DFT results

Within r2SCAN+rVV10, BaCaS4Si (space group P21/m, no. 11) (remark: elastically unstable) is found to have an elastic constant (C46) of -4.4 GPa.
Within DFT-r2SCAN, CaO8P2Si (space group C2/m, no. 12) is found to have an elastic constant (C46) of -19.8 GPa.
F12Sn5 (space group P21/c, no. 14) was studied in DFT-r2SCAN, where its elastic constant (C11) equals 38.9 GPa, its elastic constant (C12) equals 7.6 GPa, its elastic constant (C13) equals 4.9 GPa, its elastic constant (C22) equals 27.2 GPa, its elastic constant (C23) equals 4.9 GPa and its elastic constant (C33) equals 17.8 GPa.
Within r2SCAN+rVV10, C8H10FeO4 (space group P-1) is found to have an elastic constant (C44) of 12.9 GPa, an elastic constant (C55) of 8.1 GPa, an elastic constant (C66) of 9.5 GPa, an elastic constant (C14) of -0.7 GPa, an elastic constant (C15) of -2.6 GPa and an elastic constant (C16) of -0.1 GPa.
BaNiO8S2 (space group C2/m, no. 12) was studied in r2SCAN+U, where its elastic constant (C44) equals 35.2 GPa, its elastic constant (C55) equals 27.1 GPa, its elastic constant (C66) equals 32.8 GPa, its elastic constant (C15) equals -15.5 GPa, its elastic constant (C25) equals -4.8 GPa and its elastic constant (C35) equals -7.5 GPa.
Within DFT-r2SCAN, Ca3K2O10Si3 (space group C2/c, no. 15) is found to have an elastic constant (C11) of 194 GPa, an elastic constant (C12) of 58.7 GPa, an elastic constant (C13) of 49.0 GPa, an elastic constant (C22) of 130 GPa, an elastic constant (C23) of 40.1 GPa and an elastic constant (C33) of 154 GPa.
H10K4Mg3 (space group I4/mmm, no. 139) was studied in DFT-r2SCAN, where its elastic constant (C11) equals 62.4 GPa, its elastic constant (C12) equals 16.9 GPa, its elastic constant (C13) equals 15.0 GPa, its elastic constant (C33) equals 55.5 GPa, its elastic constant (C44) equals 23.0 GPa and its elastic constant (C66) equals 36.9 GPa.
Within DFT-r2SCAN, Cu5O4(AsO4)2 (space group P-1) is found to have an elastic constant (C11) of 160 GPa, an elastic constant (C12) of 39.2 GPa, an elastic constant (C13) of 62.0 GPa, an elastic constant (C22) of 147 GPa, an elastic constant (C23) of 41.3 GPa and an elastic constant (C33) of 126 GPa.
C12H12N4O3 (space group P-1) was studied in r2SCAN+rVV10, where its elastic constant (C45) equals -6.0 GPa, its elastic constant (C46) equals 6.6 GPa and its elastic constant (C56) equals -4.9 GPa.
MgIr4B3 (space group Pmmm) was studied in DFT-r2SCAN, where its elastic constant (C44) equals 79.4 GPa, its elastic constant (C55) equals 82.1 GPa and its elastic constant (C66) equals 109 GPa.
Within DFT-r2SCAN, AgO2Tl (space group R-3m, no. 166) is found to have an elastic constant (C11) of 128 GPa, an elastic constant (C12) of 74.0 GPa, an elastic constant (C13) of 82.7 GPa, an elastic constant (C33) of 261 GPa, an elastic constant (C44) of 4.8 GPa and an elastic constant (C14) of 2.6 GPa.
Within DFT-r2SCAN, CFe2La2Si2 (space group C2/m, no. 12) is found to have an elastic constant (C11) of 184 GPa, an elastic constant (C12) of 27.2 GPa, an elastic constant (C13) of 31.0 GPa, an elastic constant (C22) of 191 GPa, an elastic constant (C23) of 63.5 GPa and an elastic constant (C33) of 136 GPa.